Computed values

Reacted CF3 (turned into CHF3 (with H from the slab, with no bond to the surface)) on Ru(0001)-(1×1)-H with H in all fcc hollows (surface coverage 0.99 nm⁻²) was studied in r2SCAN on r2SCAN+rVV10 geometries (remark: other products may be lower), where its work function with the adsorbate equals 5.28 eV.